Calculated properties

## PtIn₅ (I4/mcm, tetragonal)
optPBE-vdW results
average DOS within approximately ±0.4 eV of the Fermi level: 0.297 states/eV per atom

## VPt6Pd (P4/mmm)
HSE12s results
average DOS within approximately ±0.4 eV of the Fermi level: 0.705 states/eV per atom

## SrCaCuGe₂Si (Fmmm, orthorhombic), substitutional Ti on the Ca site (Ti_Ca), site fraction 1/4
HSE12s results
average DOS within approximately ±0.4 eV of the Fermi level: 0.156 states/eV per atom
spin polarisation near the Fermi level: -3.28 %
net spin magnetization integrated over the cell: 1.92 μB
maximum spin magnetic moment on a single atom: 1.801 μB

## KScS₂ (R3̄m, rhombohedral), substitutional N on the S site (N_S), doped with 5.56% nitrogen
r²SCAN results
cell length a: 3.796 Å
c-axis length: 21.80 Å
mean dopant–neighbour distance over the 3 closest atoms: 2.071 Å
ΔV_atom/V_atom: -1.486 %